DFT results

compound	case	method	remark	¹⁷O quadrupolar coupling constant C_Q [MHz]
InGaZnO<sub>4</sub> (amorphous, low density, 5.24 g/cm³)	O atom (bonded to 1 In and 2 Ga; 2.52 Å from the defect) at an O vacancy holding one H (charge -1; as H on metal; the missing O was bonded to 2 Ga and 1 Zn; nearest metals Ga at 1.4 Å, Ga at 1.4 Å, Zn at 1.9 Å, Ga at 3.8 Å and In at 3.8 Å)	LAK on r2SCAN geometries	such values missed their lab check; a learned potential made the glass; metals trap two of the electrons, and in HSE06 such forms are almost never as stable as charge +1	4.55